First-principles data

ScRh4Ir in C2/m was studied in DFT-r2SCAN, where its average 700–1350 nm optical absorption per particle volume for a small spherical nanoparticle in water equals 2.1 μm² per μm³ and its average 400–700 nm optical absorption per particle volume for a small spherical nanoparticle in water equals 11.4 μm² per μm³.

Sn3TaS2 in R3m was studied in optB86b-vdW, where its average volume per atom equals 23.0 Å3/atom.

Within DFT-HSE06, YAgPo2 in P3m1 is found to have a formation energy per atom of -0.86 eV per atom.

Within PET-MAD, in a cluster expansion on structures that the potential relaxed and DFT didn't, Sr2Y4As3 in P-3m1 (pair: Sr Y) is found to have a disordering temperature from a cluster expansion fitted to a machine-learning potential of 2852 K, a cluster-expansion antisite content at 1000 K based on a machine-learning force field of 5.3 % and an ordering energy from an MLIP-based cluster expansion of 130 meV atom⁻¹.